First-principles data

According to r2SCAN, Pb2Hg4Se3S3 (#1) ((001) biaxial strain, ε = +2%) has a lattice constant a of 6.964 Å, a lattice constant b of 7.142 Å, a lattice constant c of 7.984 Å, a density of 7.137 g/cm³, a mean distance to the nearest neighbour of 2.615 Å and a shortest distance from S to its first shell of neighbours of 2.542 Å. According to HSE06, Rb2BaPtO4 (rubidium barium platinum oxide) (#119) (lattice fixed to that of K2BaPtO4) (remark: without LO-TO splitting) has a highest zone-center phonon frequency of 777 cm⁻¹. At the r2SCAN level, MgZn3Se2Te2 (#156) (remark: without LO-TO splitting) shows a highest zone-center phonon frequency of 324 cm⁻¹. At the r2SCAN0+SOC level, Ba4SbBiO (#107) shows a calculated band gap of 1.58 eV. At the SevenNet-l3i5 (machine-learned potential) level, SrSnS3 (strontium tin sulfide) (#12) shows a lowest optical phonon at the zone centre (negative if imaginary) of -54.72 cm⁻¹. According to r2SCAN, Sc2CSb (#194) has a lowest optical phonon at the zone centre (negative if imaginary) of 60.91 cm⁻¹. At the r2SCAN+D3(BJ)-ATM level, MgZr2In3 intermetallic (#123) shows a density of states within about 0.4 eV of the Fermi level of 0.495 states/eV per atom. According to vdW-DF3-opt1, K2CaCdBiSb (#24) has a formation energy of -0.66 eV per atom. At the r2SCAN level, Y2MoNbSi2 (yttrium molybdenum niobium silicide) (#115) shows a volume of 20.1 Å³ per atom. At the PET-OMat-S (machine-learned potential) level, AgCuTlInSe4 (#82) shows a formation energy of -0.32 eV per atom. According to r2SCAN, HfScB4 (hafnium scandium boride) (#191) has a resistivity times mean free path, ρλ (along c) of 12.79 10⁻¹⁶ Ω m². According to HSE06, TiAgZn intermetallic (#187) has a volume of 16.1 Å³ per atom.